Simulation summary

a-SiO2-coated a-InGaZnO4, Zn atom (bonded to 4 O at 1.92 to 2.00 Å; 2.4 Å from the defect's centre; 0.4 Å into the amorphous InGaZnO4 from the interface) at an O vacancy with added 2 H (charge +2; 1.0 Å into the amorphous SiO2 from the interface) in a stack / HSE06 (remark: one small model of the interface; includes a wider rearrangement of the stack) / ground-state IAO charge of Zn: 1.55 e